Within RPBE ΔSCF on r²SCAN+rVV10 geometries, a surface Al atom (bonded to 6 Ni and 4 Al, and to I of the adsorbate; 0.1 Å below the adsorbate-free surface's top heavy atom) beside reacted HI (split into I (on Al and Ni) and H (on Ni)) on pristine NiAl (110) facet (coverage 1.08 per nm²) (remark: its lab check passed, but had no case like this; its calibration, in a metal, may not carry over; other products may be lower) is found to have an Al 2p3/2 core-level binding energy relative to E$_F$ (calibrated against one experimental peak) of 73.02 eV.
A surface Al atom (bonded to 3 O, and to O of the adsorbate; 0.3 Å above the adsorbate-free surface's top heavy atom) beside intact adsorbed MeOH on clean α-Al$_2$O$_3$(0001) (coverage 0.73 per nm²) was studied in PBEsol ΔSCF on r²SCAN+rVV10 geometries (remark: its calibration, in a metal, may not carry over), where its Al 2p3/2 core ionization energy (relative to the vacuum level of the surface with no adsorbate, calibrated using one experimental peak) equals 78.53 eV.
Within RPBE ΔSCF on r²SCAN+rVV10 geometries, an Al atom (in CH3AlCl; bonded to C and Cl, and to 3 Ru of the surface) of reacted AlMeCl2 (split into CH3AlCl (on Ru) and Cl (on Ru)) on bare Ru(0001) (coverage 0.99 per nm²) (remark: its lab check passed, but had no case like this; its calibration, in a metal, may not carry over; other products may be lower) is found to have an Al 2p3/2 core-level binding energy relative to E$_F$ (calibrated against one experimental peak) of 72.48 eV.
Within RPBE ΔSCF on r²SCAN+rVV10 geometries, a surface Al atom (bonded to 6 Ru and 3 Al, and to Co of the adsorbate; level with the adsorbate-free surface's top heavy atom) beside intact adsorbed CoCp(CO)2 on pristine RuAl (110) facet (coverage 1.00 per nm²) (remark: its lab check passed, but had no case like this; its calibration, in a metal, may not carry over) is found to have an Al 2p3/2 core-level binding energy relative to E$_F$ (calibrated against one experimental peak) of 71.91 eV.
Within HSE06 ΔSCF on r²SCAN+rVV10 geometries, a surface Al atom (bonded to 4 N; 1.8 Å below the surface's top heavy atom; one of 12 alike) of AlN(0001) surface with 3/4 of the topmost Al atoms terminated by NH$_2$ and the remaining 1/4 by NH$_3$ (remark: its lab check passed, but had no case like this; the slab has an unscreened polarization field; its calibration, in a metal, may not carry over) is found to have an Al 2p3/2 BE (vs. E$_{vac}$, one-point calibration to experiment) of 76.99 eV.
Within RPBE ΔSCF on r²SCAN+rVV10 geometries, a surface Al atom (bonded to 10 Al, and to Mo of the adsorbate; 2.2 Å below the adsorbate-free surface's top heavy atom) beside the adsorbed product of the step MoO2Cl* → MoO2* + Cl* (earlier: MoO2Cl2 dissociates at its bond to Cl) on bare Al(111) surface (coverage 0.91 per nm²) (remark: its lab check passed, but had no case like this; the product may have lower forms) is found to have an Al 2p3/2 core-level binding energy relative to E$_F$ (calibrated against one experimental peak) of 72.55 eV and a ΔE$_B$(Al 2p3/2) relative to the substrate line of -0.09 eV.
An Al atom (in AlCl2; bonded to 2 Cl, and to 2 F of the surface) of reacted AlCl3 (split into AlCl2F (with F from the slab, on F) and Cl (on Si)) on F/Si(100)-(2×1) (1 ML, one F per dimer atom) (coverage 0.85 per nm²) was studied in PBEsol ΔSCF on r²SCAN+rVV10 geometries (remark: its lab check passed, but had no case like this; its calibration, in a metal, may not carry over; other products may be lower), where its Al 2p3/2 core ionization energy (relative to the vacuum level of the surface with no adsorbate, calibrated using one experimental peak) equals 81.10 eV.
Within PBEsol ΔSCF on r²SCAN+rVV10 geometries, an Al atom (bonded to 3 N of the surface) of reacted AlMe3 (split into Al (on N) and 3 × CH3 (on Si)) on β-Si$_3$N$_4$ (0001) surface without adsorbates (coverage 0.67 per nm²) (remark: its lab check passed, but had no case like this; the surface is metastable, as it has a lower form; its calibration, in a metal, may not carry over; other products may be lower) is found to have an Al 2p3/2 core ionization energy (relative to the vacuum level of the surface with no adsorbate, calibrated using one experimental peak) of 80.14 eV.